Compound  Space group  Case  Theory  Remark  Result
interstitial Al in OH-containing a-SiO$_2$ at one OH group per six Si  -  charge +3, mean over cells' lowest sites  DFT (r2SCAN)  the glass is a bond-switching model  atoms-in-molecules (AIM) charge on Al 2.61 e; M$_{tot}$ 0 Bohr magnetons
Mg + Br dissociation channel of the isolated MgBr molecule  -  -  r²SCAN-D4//ωB97X-D3(BJ)  not checked against measurements  D_0 2.96 eV
octafluorocyclobutane adsorbed on bare C54-TiSi2(001)  -  coverage 0.64 per nm², intact  rev-vdW-DF2  the thin slab distorts; the surface is metastable, as it has a lower form; at best metastable, as a reacted form is lower in r2SCAN+rVV10  shortest bond from adsorbate F to surface Ti 2.47 Å
HCl adsorbed on Ni/Si-terminated NiSi(111)  -  -  detailed balance with unit sticking on r²SCAN+rVV10//rev-vdW-DF2  the same calculation in rev-vdW-DF2 missed its lab check on binding energies  log10 of the desorption rate constant in s⁻¹ at 200 °C 11.3; log10 of the desorption rate constant in s⁻¹ at 300 °C 11.8; log10 of the desorption rate constant in s⁻¹ at 400 °C 12.0
bare Ta(110)  -  ordered monolayer of the thiol C6H6S (R-SH → RS* + ½ H2, R = phenyl), 5.21 molecules per nm², 2 per cell  optB88-vdW on rev-vdW-DF2 geometries  not checked against measurements; noisy by about 0.05 eV  work function of the surface without the monolayer 4.99 eV
aqueous reaction of HF with Si(NH$_2$)$_2$(OH)–NHSiH$_3$ (a molecular model of silicon nitride) to cleave the Si–N linkage  -  3 further explicit waters, etchant at 1 mol/L, associative path  ωB97M-V/SMD//B3LYP-D4  this method missed its lab check; probably overstates the barrier, as another protonated group would leave first; ωB97M-V's Si-N barriers are far below those from measured etch rates  contribution of the gas-phase electronic energy to Δ‡G at T = 25 °C 133.6 kJ/mol; implicit-solvent correction to the activation free energy at 25 °C -81.6 kJ/mol; ΔZPE term of the free-energy barrier ΔG‡ at 25 °C -5.4 kJ/mol; thermal enthalpy term in the activation free energy at 25 °C -5.4 kJ/mol; activation entropy term −TΔS‡ at 25 °C 11.1 kJ/mol
vacant O site in amorphous In–Ga–Zn oxide (In:Ga:Zn = 2:3:1)  -  174-atom sample no. 4, Fermi level at the conduction band minimum, against ½O2  HSE06 (relaxed in HSE06)  a learned potential made the glass; not checked against measurements; corrected for the glass's own relaxation  formation plus migration energy for long-range diffusion, from the lowest-energy site, charge state +2 3.66 eV
bare W(110)  -  reaction Hf(OtBu)4 → C16H35HfO4* + H* (by C-H scission; Hf(OtBu)4 = tetrakis(tert-butoxo)hafnium), 1.48 nm² cell, gas at 10 Pa  transition-state theory on r²SCAN+rVV10  this method missed its lab check on sticking probabilities  Arrhenius activation energy of the surface reaction starting from the adsorbed state at 250 °C 0.36 eV; log10(A / s⁻¹) for the reaction from the adsorbed state at 250 °C 13.2; log10 of the rate constant from the adsorbed state in s⁻¹ at 250 °C 9.8; log10 k$_r$ (reverse reaction, k$_r$ in s⁻¹) at 250 °C 2.5; log10 of the reactive sticking probability at 250 °C 0.0
one added water molecule (whole or as two hydroxyls) in amorphous In-Ga-Zn oxide (In:Ga:Zn = 1:1:4)  -  at a site beside a void where it rests at charge 0 as two hydroxyls, with O bonded to In at 2.12 Å, In at 2.23 Å, and O bonded to Zn at 1.97 Å, In at 2.20 Å, Zn at 2.43 Å  DFT (r2SCAN)  a learned potential made the glass; not checked against measurements, and a related check on crystals missed; one site in one model; includes a lasting rearrangement of the glass  energy of two hydroxyls relative to the intact molecule -0.52 eV
amorphous InGaZnO4 (cooled at 3 K/ps)  -  Ga atom (bonded to 4 O; 2.66 Å from the defect) at an O vacancy holding two H (charge 0; as two H on metals; the missing O was bonded to 1 In, 1 Ga and 1 Zn; nearest metals Zn at 2.1 Å, In at 2.1 Å, Zn at 2.7 Å, Ga at 3.0 Å and Ga at 3.1 Å)  LAK on r²SCAN geometries  such values missed their lab check; a learned potential made the glass  ⁷¹Ga C_Q -19.0 MHz
MgO  Fm-3m  vacancy of Mg next to a vacancy of O, charge -1, spin 1/2, about C4v symmetry, nucleus: O with 6 Mg at 2.09 to 2.14 Å, 2.09 Å from the atom with the most spin, mean of 4 alike  hybrid DFT (HSE06)  -  smallest-magnitude principal value of the ¹⁷O hyperfine tensor -18.5 MHz; ¹⁷O HFC principal value A$_{ii}$ (second largest in magnitude) -18.5 MHz; ¹⁷O A-tensor eigenvalue of largest magnitude -29.2 MHz; core spin-polarisation contribution to A$_{iso}$(¹⁷O) 2.49 MHz
YRu2P2  I4/mmm  r2SCAN structure  r²SCAN + spin-orbit coupling  -  ρλ along the a axis at constant λ 20.1 ×10⁻¹⁶ Ω m²; (ρ₀λ)_c, constant mean free path 11.4 ×10⁻¹⁶ Ω m²; ρλ product (constant mean free path, from the direction-averaged conductivity) 16.0 ×10⁻¹⁶ Ω m²
freestanding (001)-oriented ZrO$_2$ thin film 3 cation layers thick, cut from the ferroelectric orthorhombic Pca2_1 phase  -  polar axis c, with 2 H2O taken up on each face and 1 × (H⁺ taken off on the positive face and H⁺ added on the negative face) per 27 Å² cell  PBEsol on r²SCAN+rVV10 geometries  not checked against measurements; sensitive to the arrangement of H  vacuum level on the side the polarization points toward minus that on the opposite side 0.30 eV
CH$_3$C(C)O adsorbed on RhSi(011) (MnP type, b < a < c setting) with Si termination  -  -  r²SCAN+rVV10//rev-vdW-DF2  the same calculation in rev-vdW-DF2 missed its lab check  E$_{form}$ (ref. CH$_4$(g), H$_2$O(g), H$_2$(g)) 3.43 eV
an isolated pair of neutral Be and Tl atoms  -  lowest electronic state found  scalar-relativistic r²SCAN  -  highest occupied orbital eigenvalue ε$_H$ at 1.6 Å -4.79 eV; highest occupied orbital eigenvalue ε$_H$ at 1.8 Å -4.54 eV; highest occupied orbital eigenvalue ε$_H$ at 2 Å -4.16 eV; highest occupied orbital eigenvalue ε$_H$ at 2.2 Å -3.91 eV; highest occupied orbital eigenvalue ε$_H$ at 2.4 Å -3.71 eV
aqueous cleavage of the Si-C bond of Si(OH)3-CH2Cl (a cluster model of a low-k film, as made or after a plasma) by F⁻  -  3 further explicit waters, etchant at 1 mol/L, associative path  r²SCAN-D4/SMD//B3LYP-D4  this method missed its lab check  ΔG‡ at 25 °C (maximum rise in G from the reactants or any prior minimum) 116.6 kJ/mol; decadic logarithm of the Eyring–Polanyi rate per bond in s⁻¹ at 25 °C with etchant at 1 mol dm⁻³ -7.6